First-principles data

formula & system & theory & remark & harmonic vibrational frequency of the band's lowest mode [1/cm] & harmonic wave number of the uppermost mode in the band [1/cm] & harmonic frequency (E ⊥ surface) [1/cm] & IR frequency in the harmonic approximation, with the E-field along the surface [1/cm] \\
\hline
α-cristobalite SiO2(101) surface with 4.9 single silanol groups per nm² & band of the antisymmetric deformation of CH3 bonded to N (11 modes per cell) at the reacting site after the step Mg-O-H* + Hf(NMe2)4 → Mg-O-Hf(NMe2)3* + HNMe2 (earlier: MgCp2 binds at O-H and loses Cp as CpH, then H2O replaces the grafted group's Cp with OH, releasing CpH), 1.6 nm² cell & r2SCAN+rVV10 & such values missed their lab check in r2SCAN+rVV10; the product may have lower forms & 1447 & 1510 & 1487 & 1481 \\